Calculated properties

[r2SCAN+D4] rhombohedral lanthanum tungsten nitride: magnetic moment per atom = 0.00 μ_B/atom
[r2SCAN+rVV10] RbMn2AlO6 in P1: mass per unit volume = 3.80 g cm⁻³, formation energy with respect to competing phases = 7 meV atom⁻¹, cohesive energy per atom = 5.29 eV atom⁻¹
[DFT-r2SCAN] TlTaO3 in I41md: formation energy from the elements = -2.48 eV atom⁻¹
[DFT-r2SCAN] KNaCl2 in I41/amd: r2SCAN electronic dielectric constant = 2.34
[r2SCAN+U] Na3VCl6 in P21/c: maximum spin polarization of the current over all directions = 0.0 %, max. AM spin splitting = 0.00 eV, average altermagnetic spin splitting = 0.000 eV, energy of the lowest non-altermagnetic order relative to the lowest altermagnetic order = -0.5 meV per magnetic atom
[DFT-r2SCAN] rubidium hexafluorotantalate in Fm-3m: mass per unit volume = 3.00 g cm⁻³, formation energy with respect to competing phases = 27 meV atom⁻¹, cohesive energy per atom = 5.21 eV atom⁻¹
[r2SCAN+rVV10] CsAgCd2Te3 in Ama2: average volume per atom = 36.5 Å³ per atom
[optB86b-vdW] Sb(NH3)Cl5 in Cm: magnetic moment per atom = 0.00 μ_B/atom
[DFT-r2SCAN] PbGe2O6 in C2/m: formation energy from the elements = -1.50 eV atom⁻¹
[DFT-HSE06] rubidium perchlorate in I41/amd: theoretical energy band gap = 7.58 eV
[r2SCAN+rVV10] KSbO2 in C2/c: magnetic moment per atom = 0.00 μ_B/atom
[DFT-r2SCAN] Li4Mg2Os2O9 in C2/m: magnetic moment per atom = 0.00 μ_B/atom